First-principles data

tetragonal Cd$_{2}$BaSb$_{2}$ (No. 139); HSEsol; magnetization M 0.00 μB per atom
tetragonal Bi$_{2}$Pb$_{13}$Pd$_{2}$ (No. 87); r2SCAN; magnetization M 0.00 μB per atom
B4 magnesium selenide; r2SCANh; magnetization M 0.00 μB per atom
monoclinic Pb$_{2}$BrClF$_{2}$ (No. 11); r2SCAN; magnetization M 0.00 μB per atom
La2Co4Ge3Sb (P4mm); r2SCAN (remark: the magnetic order is undecided); magnetization M 0.00 μB per atom
rhombohedral PtMgF$_{6}$ (No. 148); HSE06; magnetization M 0.00 μB per atom
Zr13Co14Pb7Te6 (R3); r2SCAN; magnetization M 0.00 μB per atom
tetragonal RuCaSi (No. 129); r2SCAN+rVV10; magnetization M 0.00 μB per atom
orthorhombic Cu$_{7}$GdLa (No. 36); PBE; magnetization M 0.00 μB per atom
tetragonal TlLiO (No. 129); rev-vdW-DF2; magnetization M 0.00 μB per atom
cubic CuPtRhFe (No. 216); r2SCAN; magnetization M 1.11 μB per atom
famatinite Cu$_{3}$SbS$_{4}$; PBE; magnetization M 0.00 μB per atom
tetragonal CuPN$_{2}$ (No. 122); r2SCAN+rVV10; magnetization M 0.00 μB per atom
cubic ZnNaP (No. 216); PBE; magnetization M 0.00 μB per atom
hexagonal CsSb$_{4}$O$_{6}$I (No. 191); r2SCAN+rVV10; magnetization M 0.00 μB per atom
orthorhombic LaGeTe (No. 62); PBE; magnetization M 0.00 μB per atom
monoclinic FeAgCl$_{6}$ (No. 10); r2SCAN+U+rVV10; magnetization M 0.00 μB per atom
orthorhombic Tl$_{4}$CsI$_{5}$ (No. 63); r2SCAN+rVV10; magnetization M 0.00 μB per atom
orthorhombic Pt$_{2}$Ni$_{2}$FeTh (No. 65); r2SCAN; magnetization M 0.62 μB per atom
BaLaMnO4 (I4mm); r2SCAN; magnetization M 0.00 μB per atom
AgAu (I41/amd); r2SCAN; magnetization M 0.00 μB per atom
triclinic H$_{3}$SiAsO$_{6}$ (No. 1); r2SCAN+rVV10; magnetization M 0.00 μB per atom
monoclinic WV$_{2}$O$_{8}$ (No. 5); r2SCANh; magnetization M 0.00 μB per atom
tetragonal Mn$_{3}$NaO$_{4}$ (No. 82); r2SCAN+U; magnetization M 0.00 μB per atom
Be11SiB2C4 (Pmmn); r2SCAN+rVV10; magnetization M 0.00 μB per atom
GaAl3Te6 (P1); r2SCAN; magnetization M 0.00 μB per atom
monoclinic AlAgSiS$_{4}$ (No. 7); PBE; magnetization M 0.00 μB per atom
rhombohedral CrIn$_{2}$AsTe$_{3}$ (No. 160); r2SCAN (remark: the magnetic order is undecided); magnetization M 0.00 μB per atom
rhombohedral TaLuSr$_{2}$O$_{6}$ (No. 148); r2SCAN+rVV10; magnetization M 0.00 μB per atom
cubic FeNaO$_{3}$ (No. 227); r2SCAN+U; magnetization M 0.60 μB per atom
monoclinic Pb$_{2}$FeTaO$_{6}$ (lead iron tantalate) (No. 5); r2SCAN+U; magnetization M 0.00 μB per atom
TiTaH (P2); r2SCAN; magnetization M 0.14 μB per atom